{"compound": "monoclinic zirconium dioxide", "system": "C_i, charge -1, spin 1/2, about C1 symmetry, nucleus: Zr with 7 O at 2.13 to 2.33 Å and 1 C at 2.19 Å, 2.19 Å from the atom with the most spin", "method": "PBEsol on HSE06 geometries", "remark": "this charge is never the stable one; the isotropic part lacks core polarization", "axial ⁹¹Zr hyperfine coupling b (A∥ = a + 2b) [MHz]": -3.71}
{"compound": "monoclinic HZO", "space_group": "Pc", "system": "C_O–Vac_O center, polar orthorhombic phase, Hf and Zr in alternate (001) planes, charge +3, spin 1/2, on the O site with 1 Hf and 2 Zr at a mean 2.11 Å and the O site with 2 Hf and 1 Zr at a mean 2.11 Å, about C1 symmetry, nucleus: Zr with 7 O at 2.09 to 2.29 Å, 3.18 Å from the atom with the most spin", "method": "DD-PBE0 on HSE06 geometries", "remark": "the isotropic part lacks core polarization", "axial ⁹¹Zr hyperfine coupling b (A∥ = a + 2b) [MHz]": -2.94}